Simulation summary

According to HSE06 on r2SCAN+rVV10 geometries, wurtzite AlN with O on 6.25% of the anion sites and compensating vacancies on 2.08% of the cation sites ((0001) film at 0% biaxial strain, Al47N45O3 cell, lowest unconstrained path found for polarization reversal in 48 formula units) has a calculated band gap (at the transition state) of 4.82 eV.

According to r2SCAN+rVV10, the etch step (*Si)3CF + HF(g) → (*Si)2CHF + *SiF (HF breaking the C-Si back bond) on (000-1)-oriented 4H-SiC in which every outermost carbon atom carries one fluorine atom (simulation box with 0.98 nm² in-plane area) (remark: on the hexagonally stacked one of this polytype's two terraces; other bonds change too) has a barrier ZPE correction (referenced to the adsorbed initial state) of -0.04 eV, a ZPE correction to the transition-state energy relative to the separated reactants of -0.02 eV and a ΔE_ZPE for forming the product from the separated reactants of 0.06 eV.

According to PBEsol ΔSCF on r2SCAN+rVV10 geometries, a Si atom (in C3H9O4Si; bonded to H and 2 O, and to O of the surface) of the adsorbed product of the step O-SiHMe(OEt)* + O3 → O-SiH(OEt)(OOOMe)* (earlier: SiHMe(OEt)2 binds at O-H and loses OEt as EtOH) on α-cristobalite SiO2(101) with 4.9 single silanols per nm² (coverage 0.61 per nm²) (remark: its lab check passed, but had no case like this; the product may have lower forms) has an EB(Si 2p3/2) (adsorbate-free surface E_vac = 0, calibrated to one experimental line) of 107.85 eV and a Si 2p3/2 core-level shift with respect to the substrate line of -0.55 eV.

According to DFT (r2SCAN), Al0.67Sc0.33N in the flat-layer P6_3/mmc-type hexagonal structure (planarity imposed), with Zn on 2.08% and Si on 2.08% of cation sites (stress-free, Al30Sc16SiZnN48 SQS supercell, one configuration) (remark: the same calculation in HSE06 missed its lab check) has a calculated band gap (counting any defect levels) of 2.09 eV.

At the DFT (r2SCAN) level, orthorhombic Rh2Si in Pnma (Co2Si prototype, b < a < c setting, pure shear stress on (010) along [100], other strains free to relax) shows an elastic strain energy per atom at a shear strain of 1.4% of 1.1 meV atom⁻¹, an elastic strain energy per atom at a shear strain of 3.5% of 6.8 meV atom⁻¹, an elastic strain energy per atom at a shear strain of 7% of 26.5 meV atom⁻¹, an elastic strain energy per atom at a shear strain of 10.5% of 57.3 meV atom⁻¹, an elastic strain energy per atom at a shear strain of 12.2% of 75.6 meV atom⁻¹ and an elastic strain energy per atom at a shear strain of 14% of 94.8 meV atom⁻¹.

According to LAK on r2SCAN geometries, a Zn atom (bonded to 4 O; 3.80 Å from the defect) at an O vacancy (charge +2; the missing O was bonded to 3 In; nearest metals In at 2.3 Å, In at 2.5 Å, In at 3.2 Å, In at 3.6 Å and In at 3.7 Å) in a-In-Zn-O (cation ratio In:Zn = 5:1) (remark: such values missed their lab check; a learned potential made the glass; includes a lasting rearrangement of the glass) has a ⁶⁷Zn C_Q of -25.9 MHz.

At the DFT (r2SCAN) level, an O atom (bonded to 3 Ga at 1.85 to 1.95 Å) (the lower in coupling of 2 such) in a-Ga-Zn-O (cation ratio Ga:Zn = 5:1) (melt-quench model no. 8, without defects) (remark: such values missed their lab check; a learned potential made the glass) shows a C_Q(¹⁷O) of 5.13 MHz and a quadrupole asymmetry parameter η of 0.18.

At the ωB97M(2) with measured sublimation enthalpies level, the reaction Ru(acac)2(CO)2(g) + 3/2 HCHO(g) → Ru(s) + 3 C2H2(g) + 15/2 CO(g) + 11/2 H2(g) (acac: acetylacetonate) (remark: the same calculation in ωB97M-V missed its lab check) shows a heat of reaction at 298 K (ΔH) of 12.22 eV.

According to transition-state theory on HSE06-D3(BJ)//r2SCAN+rVV10, the etch step (*Si)3Si(OH) + HF(g) + HF(g) → (*Si)3SiF + HF(g) + H2O(g) (HF replacing OH, with a second HF as the proton's relay) on Si(111), with one OH on each top Si atom (1.15 nm² cell) (remark: r2SCAN+rVV10 missed its lab check on barriers; a higher saddle may lie on the way; the products lie above the transition state) has a log10 k (k in s⁻¹, reaction from the adsorbed state, 25 °C) of -7.1, a log10 k (k in s⁻¹, reaction from the adsorbed state, 250 °C) of 1.4 and a log10 k (k in s⁻¹, reaction from the adsorbed state, 600 °C) of 6.0.

At the rev-vdW-DF2//r2SCAN+rVV10 level, the reaction PH2* → PH* + H* (decomposition of an adsorbed fragment; the group's H moves to a surface C atom that is bonded to its site) at two bonded surface atoms (C-PH2 and bare C) on otherwise H-covered diamond(110) surface (simulation box cross-sectional area: 1.07 nm2) (remark: r2SCAN+rVV10 missed its lab check on barriers) shows a reaction barrier of 0.61 eV and a reverse barrier of 1.31 eV.

According to r2SCAN+rVV10, EtOH adsorbed on GaN(0001), with H on three in four of the top Ga atoms (molecular adsorption, coverage 0.95 nm⁻²) (remark: the slab has an unscreened polarization field) has a shortest bond from adsorbate O to surface Ga of 1.99 Å, a largest adsorption-induced change in C-O bond length of 0.036 Å, a largest adsorption-induced change in O-H bond length of 0.019 Å and a largest adsorption-induced change in C-H bond length of -0.010 Å.

At the harmonic transition-state theory on r2SCAN+rVV10//rev-vdW-DF2 level, Al(CH3CH(CH2)CH3)(Cp)(ads) → Al(CH3CH(CH2)CH3)(ads) + Cp(ads) on NiAl(100) (Al termination) (remark: the same calculation in rev-vdW-DF2 missed its lab check on barriers; no saddle, as the path falls straight to the products) shows a base-10 logarithm of the per-site reverse rate constant in s⁻¹ at 300 °C and unit coverages of 2.3.

At the DFT (r2SCAN) level, ZrO2:(Y,Mo) in the polar Pca2₁ phase, on 6.25% and 3.12% of cation sites respectively (no applied stress, Zr29Y2MoO64 quasirandom supercell (one configuration), homogeneous reversal via polar-spacer layer interchange) (remark: not checked against measurements) shows an energy barrier for polarization reversal of 28.3 meV per formula unit, an energy of the switched state relative to the initial state, with the dopant sites unchanged of 1.9 meV per formula unit and a switched charge density along c divided by two (Ps) of 50.0 μC/cm².

According to DFT (r2SCAN), the Pt_Ni-H_i pair in orthorhombic nickel monosilicide (NiSi) in Pnma (MnP-type structure, 96-site supercell, separation 3.38 Å, 1 shared host neighbour, H with 3 Ni and 2 Si neighbours) has a shortest hydrogen-nickel distance of 1.66 Å.

At the DFT (r2SCAN) level, a Zn atom (bonded to 4 O; 2.84 Å from the defect) at interstitial H (charge +1; as a hydroxyl; nearest metals Ga at 2.5 Å, Ga at 2.6 Å, Ga at 2.6 Å, Zn at 2.7 Å and In at 2.8 Å) in amorphous 2:3:1 indium-gallium-zinc oxide (remark: such values missed their lab check; a learned potential made the glass) shows a ⁶⁷Zn C_Q of 17.8 MHz and a quadrupole asymmetry parameter η of 0.69.

According to HSE06 on r2SCAN+rVV10 geometries, zirconium-doped zinc blende ZnO, 2.08% of cation sites, with vacancy compensation on 2.08% of cation sites (stress-free, Zn46ZrO48 SQS supercell, one configuration) (remark: not checked against measurements) has a ΔE_VBM with respect to the wurtzite phase (aligned at anion sites) of -0.09 eV and a ΔEc relative to wurtzite (anion-aligned) of -0.11 eV.

According to r2SCAN with HSE06 band edges, a F dopant on an As site (F_As) in cubic ordered In0.25Al0.75As in P-43m (chemically ordered alloy, growth conditions giving the lowest formation energy, Δμ(F) = -5.01 eV, Δμ(As) = -0.78 eV with respect to elemental F and As) (remark: not checked against measurements) has a charge-state +2 formation energy (EF at the VB maximum) of 1.43 eV, a charge-state +1 formation energy (EF at the VB maximum) of 2.22 eV, a charge-state 0 formation energy (EF at the VB maximum) of 2.64 eV, a charge-state -1 formation energy (EF at the VB maximum) of 4.63 eV, a charge-state -2 formation energy (EF at the VB maximum) of 6.63 eV and a formation energy with the Fermi level at midgap of 2.64 eV.

At the HSE06 on r2SCAN geometries level, an O atom (bonded to 2 In and 2 Zn at 1.99 to 2.17 Å) in a-In-Zn-O (cation ratio In:Zn = 1:1) (melt-quench model no. 6, without defects) (remark: such values missed their lab check; a learned potential made the glass; the sign means little, as η is near 1) shows a C_Q(¹⁷O) of -3.01 MHz.

At the HSE06 on r2SCAN geometries level, an In atom (bonded to 5 O at 2.07 to 2.20 Å) in amorphous 1:4:1 indium-gallium-zinc oxide (melt-quench model no. 6, without defects) (remark: such values missed their lab check, which had only other elements; a learned potential made the glass) shows a C_Q (e²qQ/h) of ¹¹⁵In of 189 MHz.

According to HISS, interstitial Ni in α-Al2O3 in R-3c (net spin 1 μB at charge -1 and 0 μB at charge -2) (remark: one charge is never the lowest (negative U); such values missed their lab check) has a lattice relaxation energy in charge state -1, starting from the relaxed structure of charge state -2 of 1.89 eV and a lattice relaxation energy in charge state -2, starting from the relaxed structure of charge state -1 of 2.44 eV.

According to HSE06-D3(BJ)//r2SCAN+rVV10, the etch step (*N)2(*NH)SiF + CH3F(g) → (*N)2SiF2 + *NH(CH3) (CH3F breaking the Si-N back bond (to *NH)) on β-Si3N4(0001) with 6.0 F and 6.0 NH per nm² (1.50 nm² cell) (remark: not checked against measurements; the path runs on past a lower adduct) has a reaction energy from separated reactants to product of 2.12 eV.

At the DFT (PBEsol) level, a single Cu adatom on one layer of pseudomorphic Co on Rh(111) (remark: the added element's arrangement is assumed) shows a nearest-neighbor Co distance at the lowest-energy site of 2.34 Å, a perpendicular height over the clean surface's highest atom, in the most favorable site of 1.58 Å, a Bader charge q in the most favorable site of -0.08 e, an absolute value of the Hirshfeld-projected spin moment on the adatom, most stable site of 0.13 μB and an energy cost of moving from the fcc to the hcp hollow of -0.019 eV.

According to DFT (PBEsol), grain-boundary diffusion of Ti along the Σ11 (113)[1-10] symmetric tilt boundary of fcc Al (remark: the same calculation in r2SCAN missed its lab check; may depend on the cell's width) has an activation energy for migration of the Ti interstitial or interstitialcy along [1-10] of 0.61 eV and an activation energy for migration of the Ti interstitial or interstitialcy along [33-2] of 1.33 eV.

According to r2SCAN+rVV10, a single F adatom on bare WC(0001), ending in W has a shortest adatom–W bond length at the saddle point of the hop with the lowest activation energy of 2.16 Å, a Δz from the clean surface's topmost atom, at the saddle point of the hop with the lowest activation energy of 1.60 Å, a Bader partial charge at the lowest-barrier hop's transition state of -0.75 e and a size of the adatom's Hirshfeld spin moment at the activated state of the easiest hop of 0.00 μB.

At the ωB97X-D3(BJ) level, gaseous Mn(CF3)(CO)5⁻ (doublet, in loosely held pieces, anion of: pentacarbonyl(trifluoromethyl)manganese) shows a shortest d(Mn–C) of 1.800 Å.

According to r2SCAN on HSE06 geometries, a C–vacancy defect pair (C_Ge–V_Ge) in diamond-cubic germanium in Fd-3m (at the measured lattice, charge -2, spin 1, about Cs symmetry, nucleus: Ge with 4 Ge at 2.46 to 2.52 Å, 4.87 Å from the atom with the most spin, mean of 2 alike) (remark: the isotropic part lacks core polarization) has an isotropic ⁷³Ge hyperfine constant of -13.7 MHz and a ⁷³Ge axial hyperfine parameter b (defined by A∥ = a + 2b) of -1.70 MHz.

According to one-shot HSE06 on r2SCAN+rVV10 orbitals and geometries, a free-standing (-111) film of 6 cation layers cut from monoclinic (P21/c) HfO2 (with 2 H2O taken up on each face, doped with 2 Gd for Hf and 1 O vacancy per 44 Å² cell, dopants in the outermost cation layer) (remark: not checked against measurements) has a dopant solution energy (bixbyite Gd2O3 consumed, monoclinic HfO2 formed) of -0.188 eV per Gd.

At the DFT (r2SCAN) level, one additional N atom incorporated in an amorphous Mo2C matrix (in one cell, at the highest saddle of the easiest endless path, with nearby atoms Mo 1.92, Mo 1.99, Mo 2.08, Mo 2.15 Å away) (remark: a learned potential made the glass; no mode is imaginary here, as the unstable one also moves the host) shows a ν_min of the three N modes (host fixed) of 138 1/cm, a partial-Hessian vibrational frequency (only the N atom displaced, middle of three modes) of 573 1/cm and a N vib. freq. (highest of 3, fixed host) of 789 1/cm.

At the DFT (PBEsol) level, ZrO2:Zn (Pca2₁, 3.12% cation-site substitution, 1.56% of O sites vacant for charge balance) (uniform switching with polar-spacer interchange, (001) film, ε_biax = 0%, one quasirandom Zr31ZnO63 cell) (remark: not checked against measurements) shows an energy barrier for polarization reversal of 37.5 meV per formula unit, an energy of the switched state relative to the initial state, with the dopant sites unchanged of 18.5 meV per formula unit and a switched charge density along c divided by two (Ps) of 49.9 μC/cm².

At the CCSD(T)//ωB97X-D3(BJ) level, the homogeneous gas-phase protolytic reaction between Zn(C2H5)2 and H2O2 producing Zn(C2H5)(OOH) and C2H6 shows an enthalpy change of the reaction at 298 K of -77.8 kJ/mol.

At the hybrid DFT (HSE06) level, WSe2 (2H, freestanding monolayer, 2% biaxial tension) with Ti in place of one W atom (remark: such sites, shapes and spins missed their lab check) shows a Ti Bader charge, charge state -1 of 1.61 e, a net spin magnetic moment (q = -2) of 0.0 μB, a d_min(Ti–Se) in charge state -2 of 2.54 Å and a Ti Bader charge, charge state -2 of 1.60 e.

According to PBE0-D3(BJ)//ωB97X-D3(BJ), the gas-phase dissociative ionization e⁻ + SbCl2(NMe2) → SbCl2 + NMe2⁺ (rearranged) + 2 e⁻ (remark: not checked against measurements) has a thermodynamic energy threshold E_thr at 0 K of 8.18 eV.